1. gaseous HfHF⁻, anion of: fluorohydridohafnium: ωB97M-V//ωB97X-D3(BJ) GS spin multiplicity 2
2. gaseous Mo(N(CH3)2)3(OSiH3): ωB97M-V//ωB97X-D3(BJ) GS spin multiplicity 1
3. gaseous Co(CH3N(CH3)CH2CHN(CH3)CH3)Cl2: ωB97M-V//ωB97X-D3(BJ) (remark: spin-contaminated) GS spin multiplicity 3
4. gaseous RuF: ωB97M-V//PBE0-D3(BJ) (remark: spin-orbit coupling is treated only roughly) multiplicity of the most stable spin state 4
5. gaseous MnCl(CO)4⁻, anion of: tetracarbonylchloromanganese: ωB97M-V//ωB97X-D3(BJ) GS spin multiplicity 2
6. gaseous Ir(EtCp): ωB97M-V//ωB97X-D3(BJ) GS spin multiplicity 3
7. gaseous NbOBr⁺, cation of: bromooxoniobium: ωB97M-V//ωB97X-D3(BJ) GS spin multiplicity 2
8. gaseous Ge(NMe2)3: ωB97M-V//PBE0-D3(BJ) multiplicity of the most stable spin state 2
9. gaseous ReF6: ωB97M-V//PBE0-D3(BJ) (remark: spin-orbit coupling is treated only roughly) multiplicity of the most stable spin state 2
10. gaseous Ti(NEtMe)⁻, anion of: (ethylmethylamido)titanium: ωB97M-V//ωB97X-D3(BJ) GS spin multiplicity 3
11. gaseous NbMe4⁻, anion of: tetramethylniobium: ωB97M-V//ωB97X-D3(BJ) GS spin multiplicity 3
12. gaseous MoO2(OEt)⁺, cation of: ethoxodioxomolybdenum: ωB97M-V//ωB97X-D3(BJ) GS spin multiplicity 1
13. gaseous Te(SH)⁺, cation of: (sulfanyl)tellurium: ωB97M-V//ωB97X-D3(BJ) (remark: a ground state's spin is unsure) GS spin multiplicity 3